hydrogen interstitial near the heterointerface of an amorphous Al₂O₃ film on amorphous SiO₂, depth of 2.1 Å in amorphous Al₂O₃ from interface 1, 1 O neighbor(s) in charge state +1, 2 Al neighbor(s) in charge state -1; DFT-HSE06 (remark: one site in one model; shallow levels aren't counted; its depth differs with its charge); stable charge state at the VBM of amorphous Al₂O₃ 1 e; stable charge state at the CBM of amorphous Al₂O₃ -1 e